4H-SiC in P63mc, Mg on Si's site next to P on C's site, 4H polytype, charge +2, spin 3/2, on the quasi-cubic site of C and the quasi-cubic site of Si, about C3v symmetry, nucleus: Mg with 4 C at 2.09 to 2.36 Å and 1 P at 2.39 Å, part of the defect, 2.09 Å from the atom with the most spin / DD-PBE0 on HSE06 geometries (remark: the isotropic part lacks core polarization) / isotropic part of the ²⁵Mg hyperfine tensor: -4.40 MHz / ²⁵Mg axial hyperfine parameter b (A∥ = a + 2b): 1.07 MHz
periclase (magnesium oxide), complex formed by a hydrogen interstitial defect and sodium at the magnesium position, charge -1, spin 1/2, about C3v symmetry, nucleus: Mg with 1 H at 1.86 Å and 6 O at 2.09 to 2.19 Å, 1.86 Å from the atom with the most spin, mean of 3 alike / DFT-HSE06 (remark: this charge is never the stable one; the isotropic part lacks core polarization) / isotropic part of the ²⁵Mg hyperfine tensor: 2.16 MHz / ²⁵Mg axial hyperfine parameter b (A∥ = a + 2b): -0.83 MHz
wurtzite gallium nitride, complex formed by magnesium at the gallium position and cadmium at the gallium position, charge -1, spin 1/2, about Cs symmetry, nucleus: Mg with 4 N at 2.02 to 2.05 Å, part of the defect, 2.05 Å from the atom with the most spin / PBEsol on HSE06 geometries (remark: the isotropic part lacks core polarization) / isotropic part of the ²⁵Mg hyperfine tensor: 2.57 MHz / ²⁵Mg axial hyperfine parameter b (A∥ = a + 2b): -0.42 MHz
w-aluminum nitride, complex formed by yttrium at the aluminum position and magnesium at the aluminum position, charge +1, spin 1, about C1 symmetry, nucleus: Mg with 4 N at 1.96 to 2.11 Å, part of the defect, 2.1 Å from the atom with the most spin / DFT-HSE06 (remark: the isotropic part lacks core polarization) / isotropic part of the ²⁵Mg hyperfine tensor: 3.64 MHz / ²⁵Mg axial hyperfine parameter b (A∥ = a + 2b): -1.33 MHz
tetragonal STO in I4/mcm, tetragonal, complex formed by a hydrogen interstitial defect and magnesium at the titanium position, charge 0, spin 1/2, about C1 symmetry, nucleus: Mg with 6 O at 1.96 to 2.09 Å and 1 H at 2.00 Å, part of the defect, 2.05 Å from the atom with the most spin / DFT-HSE06 (remark: this charge is never the stable one; some of the distortion may be the host's own; the isotropic part lacks core polarization) / isotropic part of the ²⁵Mg hyperfine tensor: 2.09 MHz / ²⁵Mg axial hyperfine parameter b (A∥ = a + 2b): -0.26 MHz
C in Fd-3m, Al on C's site next to Mg on C's site, charge 0, spin 1/2, about Cs symmetry, nucleus: Mg with 9 C at 1.82 to 2.09 Å and 1 Al at 2.16 Å, part of the defect, 3.59 Å from the atom with the most spin / DFT-HSE06 (remark: the isotropic part lacks core polarization) / isotropic part of the ²⁵Mg hyperfine tensor: 1.51 MHz / ²⁵Mg axial hyperfine parameter b (A∥ = a + 2b): -0.71 MHz
h-BN in P63/mmc, Mg on B's site, at the measured lattice, charge 0, spin 1/2, about C1 symmetry, nucleus: Mg with 4 N at 1.90 to 2.17 Å, part of the defect, 1.99 Å from the atom with the most spin / PBEsol on HSE06 geometries (remark: the isotropic part lacks core polarization) / isotropic part of the ²⁵Mg hyperfine tensor: 5.59 MHz / ²⁵Mg axial hyperfine parameter b (A∥ = a + 2b): -0.84 MHz